DFT results

At the r²SCAN+rVV10 with HSE06 band edges level, potassium at an interstitial site in ordered Mg0.5Zn0.5Se (P-4m2, #115) (ordered alloy) (remark: the carriers may be the host's own; a lower state may be missing; a further charge may be stable) shows a most positive stable charge of 1 e and a lowest stable defect charge state of 0.00 e.
At the hybrid DFT (HSE06) level, chlorine at an interstitial site in ordered Ga0.5Al0.5Sb (P-4m2, #115) (ordered alloy) (remark: a lower state may be missing; this method missed its lab check) shows a most positive stable charge of 1 e and a lowest stable defect charge state of -1 e.